DFT results

| Crystal | Functional | Remark | Result |
|---|---|---|---|
| amorphous B0.9Ti0.1O1.55/4H-SiC | r2SCAN with hybrid band edges | a learned potential made the glass; this method failed a lab check: barrier for electrons | conduction band offset (B0.9Ti0.1O1.55 minus 4H-SiC) 2.231 eV |
| R-3m PtCoO2(0001) on P212121 Ag2GeO3(001) | r2SCAN+rVV10 | - | minimum interfacial distance 1.99 Å; interface dipole barrier -0.30 eV |
| NbB (010) deposited on Mg3P2 (110) | r2SCAN+rVV10 with HSE06 band edges | this method failed a lab check: a barrier's change between two metals on one substrate | Schottky barrier Φn 0.34 eV; Schottky barrier Φp 1.89 eV |
| SmRh (111)/BaCu2Se2 (001) junction | r2SCAN+rVV10 | this method failed a lab check: work of separation | work per unit area to separate the interface into two free surfaces 2.77 J m-2 |
| WSi2/Si (111) metal-semiconductor junction, with segregated Pt | r2SCAN | - | interface energy 1.24 J m-2 |
| Y5Sn3/AlN (000-1) metal-semiconductor junction | r2SCAN | - | interface energy 2.23 J m-2 |
| VNi2Ga/4H-SiC (0001) metal-semiconductor junction | r2SCAN | - | interface energy 1.58 J m-2 |
| Si2CN4 (100) grown on Ca3SnO (110) | r2SCAN+rVV10 with HSE06 band edges | - | valence band offset Ev(Si2CN4) − Ev(Ca3SnO) -3.80 eV; conduction band offset Ec(Si2CN4) − Ec(Ca3SnO) 1.73 eV |
| Bi2S3 (100) grown on trigonal Si3N4 (10-10) | r2SCAN+rVV10 with HSE06 band edges | - | valence band offset Ev(Bi2S3) − Ev(Si3N4) 0.06 eV |
| TiSi/Si (111) metal-semiconductor junction, with segregated Al | r2SCAN with HSE06 band edges | this method failed its lab check | Schottky barrier Φn 0.53 eV; Schottky barrier Φp 0.59 eV |
| Pnma GeS(100) on P63/mmc MoTe2(0001) | r2SCAN+rVV10 with HSE06 band edges | - | valence band offset Ev(GeS) − Ev(MoTe2) -0.01 eV; conduction band offset Ec(GeS) − Ec(MoTe2) 0.47 eV |
| AgInSe2 (110)/TiCoSb (110) junction | r2SCAN+rVV10 | - | work per unit area to separate the interface into two free surfaces 1.90 J m-2; minimum interfacial distance 2.35 Å; interface dipole barrier 0.43 eV |
| vertical ZrSe2/HfSeS heterostructure of monolayers | r2SCAN+rVV10 with HSE06 band edges | - | conduction band offset Ec(ZrSe2) − Ec(HfSeS) -0.179 eV |
| crystalline Mo3YN4 on amorphous ZrO2, with 4.5 interfacial O atoms per nm² | r2SCAN | a learned potential made the glass | electrode work function (WF) after interface cleavage 4.710 eV |
| WSi2/Si (100) metal-semiconductor junction, with segregated Ca | r2SCAN | - | interface energy 1.48 J m-2 |
| hexagonal CdSe (10-10) grown on BaZrO3 (100) | r2SCAN+rVV10 with HSE06 band edges | - | valence band offset Ev(CdSe) − Ev(BaZrO3) 1.18 eV; conduction band offset Ec(CdSe) − Ec(BaZrO3) -2.05 eV |